Crystal & Space group & System & Functional & Remark & Result \\
\hline
Cu & Fm-3m & cleavage through a sheet of Mn on Cu sites in the (111) plane, 9.04 Mn per nm² or 1 per 2 primitive cells of the plane, neutral cell, cut between atomic planes 2.06 Å apart & DFT-r2SCAN & - & traction at a rigid opening displacement of 2.2 Å 3.83 GPa \\
Rh & Fm-3m, No. 225 & (111) cleavage through a layer of substitutional Ti on Rh sites, 4.0 Ti per nm² or 1 per 4 primitive cells of the plane, neutral cell, cut between atomic planes 2.19 Å apart & DFT-r2SCAN & r2SCAN probably overstates the clean faces' magnetism & traction at a rigid opening displacement of 2.2 Å 5.61 GPa \\
Ga$_2$O$_3$ & C2/m, No. 12 & (101) cleavage, β-gallia-type structure, axes b < c < a, β = 104°, a corrugated cut whose sides interlock by 1.27 Å, with Ga outermost on both sides & DFT-r2SCAN & this cut was chosen for its relaxed work, and a flat one may break fewer bonds & traction at a rigid opening displacement of 0.15 Å 30.4 GPa; traction at a rigid opening displacement of 0.3 Å 42.7 GPa; traction at a rigid opening displacement of 0.45 Å 44.8 GPa; traction at a rigid opening displacement of 0.6 Å 43.1 GPa; traction at a rigid opening displacement of 0.8 Å 37.0 GPa; traction at a rigid opening displacement of 1.05 Å 28.4 GPa \\
TiC & Fm-3m, No. 225 & (111) cleavage, cut between atomic planes 1.25 Å apart, with C outermost on one side and Ti on the other & DFT-r2SCAN & r2SCAN probably overstates the clean faces' magnetism & traction at a rigid opening displacement of 1.9 Å 27.5 GPa; traction at a rigid opening displacement of 2.6 Å 5.94 GPa \\
CuBe & Pm-3m, No. 221 & (211) cleavage, cut between atomic planes 1.09 Å apart, with Cu and Be outermost on both sides & DFT-r2SCAN & - & traction at a rigid opening displacement of 0.15 Å 15.3 GPa; traction at a rigid opening displacement of 0.3 Å 23.5 GPa; traction at a rigid opening displacement of 0.45 Å 27.8 GPa; traction at a rigid opening displacement of 0.6 Å 29.1 GPa; traction at a rigid opening displacement of 0.8 Å 28.0 GPa; traction at a rigid opening displacement of 1.05 Å 24.7 GPa \\
Ge & Fd-3m, No. 227 & (111) cleavage through a layer of substitutional P on Ge sites, 1.79 P per nm² or 1 per 4 primitive cells of the plane, neutral cell, cut between atomic planes 2.46 Å apart & DFT-r2SCAN & - & traction at a rigid opening displacement of 0.25 Å 11.4 GPa; traction at a rigid opening displacement of 0.45 Å 14.5 GPa; traction at a rigid opening displacement of 0.53 Å 14.3 GPa; traction at a rigid opening displacement of 0.65 Å 14.4 GPa; traction at a rigid opening displacement of 0.9 Å 12.8 GPa; traction at a rigid opening displacement of 1.4 Å 8.23 GPa \\